First-principles data

Within hybrid DFT (HSE06), a neutral vacancy on the Cl sublattice (V_Cl) (site 2 of 3) in triclinic HMnCl3 [P-1, no. 2] (30-atom cell, chemical potentials of the pure elements) (remark: not the ground state; doubtful: it includes the strain energy of another functional's geometry) is found to have a formation energy E_f of 3.77 eV.
A neutral Ag self-interstitial (Ag_i) in tetragonal Ba2Pd3AgSb4 [P-4m2, no. 115] (30-atom cell, chemical potentials of the pure elements) was studied in r2SCAN+SOC (remark: doubtful: it includes the strain energy of another functional's geometry), where its formation energy E_f equals 1.44 eV.
Within rev-vdW-DF2, a neutral vacancy on the Mo sublattice (V_Mo) (site 5 of 6) in orthorhombic NbMo11Al4 [Amm2, no. 38] (32-atom cell, chemical potentials of the pure elements) (remark: doubtful: it includes the strain energy of another functional's geometry) is found to have a formation energy E_f of 3.65 eV.
Within PET-OMat-S (machine-learned potential), a neutral Se interstitial in Sr2Cu3Se2O2 [I4/mmm] (36-atom cell, from the pure elements) is found to have a formation energy E_f of 1.99 eV.